r2SCAN+rVV10 predicts that BaSi$_{2}$O$_{2}$N$_{2}$ in Pbcn has a crystal density of 4.59 g/cm3, an E$_{compound}$ − E$_{competing}$ phases of -8 meV/atom and an atomisation energy per atom of 6.23 eV/atom.

r²SCAN predicts that Zr$_{2}$W$_{3}$B$_{14}$ in P$\bar{6}$m2 has an atomic volume of 9 Å3/atom.

GGA-PBEsol predicts that Mg$_{3}$Hf$_{2}$Ta$_{2}$S$_{8}$ in Cm has an atomic volume of 17 Å3/atom.

r²SCAN predicts that BaEuBe$_{2}$Si$_{2}$ in P$\bar{3}$m1 has a B$_{0}$ of 58 GPa.

GGA-PBE predicts that TmIrPtSi$_{2}$ in P4/nmm has a formation energy of -1.1 eV/atom.

r²SCAN predicts that BaCuGa3N4 in Cm has an atomic volume of 13 Å3/atom.

r²SCAN gives AgAlSiS4 in Pc a calculated band-gap energy of 3.2 eV.

r²SCAN predicts that NaCrTe$_{2}$ in R$\bar{3}$m has a formation energy of -0.8 eV/atom.

r2SCAN+rVV10 predicts that LiCuS in Cmme has a formation energy of -0.8 eV/atom.

GGA-PBE predicts that Ta$_{4}$WC$_{4}$ in I4/m has an atomic volume of 12 Å3/atom.

r²SCAN predicts that Cs$_{2}$NiVF$_{6}$ in Fm$\bar{3}$m has a maximum local magnetic moment of 2.35 Bohr magnetons, a net magnetization of 0.39 T and a FM stabilisation energy against the most favourable competing order of 6 meV per magnetic atom.

HSEsol gives TlAgSe in Pnma a calculated minimum vertical gap between the valence and conduction bands of 1.10 eV, a calculated fundamental gap including spin–orbit effects of 0.84 eV, a crystal density of 9.14 g/cm3 and an E$_{compound}$ − E$_{competing}$ phases of -17 meV/atom. Measurements on it find a density of 8.93 g/cm³ (TiNiSi type, X-ray diffraction).

r2SCAN+rVV10 gives LiVF$_{3}$ in Fddd a maximum local magnetic moment of 2.15 Bohr magnetons, a net magnetization of 0.00 T and a FM stabilisation energy against the most favourable competing order of -164 meV per magnetic atom.

r²SCAN gives antifluorite Li2S in Fm-3m a crystal density of 1.65 g/cm3 and an E$_{compound}$ − E$_{competing}$ phases of -791 meV/atom. In the lab, it shows a density of 1.66 g/cm³ (given as specific gravity).

r2SCAN+rVV10 gives WO$_{3}$ (tungsten trioxide) in R3c a crystal density of 7.47 g/cm3, an E$_{compound}$ − E$_{competing}$ phases of 11 meV/atom and an atomisation energy per atom of 6.56 eV/atom. Experiment gives WO3 (P21/c) a density of 7.16 g/cm³ (specific gravity) and a cohesive energy of 2439.8 kJ/mol (enthalpy of atomisation at 298.15 K).

r²SCAN gives RbTaO$_{3}$ (rubidium tantalate) in P4mm a formation energy of -2.8 eV/atom.